First-principles data

ordered Al0.875In0.125N in P3m1, no. 156 / MACE-MPA-0+D3(BJ) (machine-learned potential) / energy of mixing from InN and AlN in the P63mc structure 30.29 meV/atom
AlInN2 in Pmc21 / DFT (r2SCAN) / energy of mixing from InN and AlN in the P63mc structure 40.26 meV/atom